Y0.25Sc0.75AlO3 in Pnma, No. 62, randomly substituted solid solution by HSE06 hybrid DFT → theoretical energy gap 6.56 eV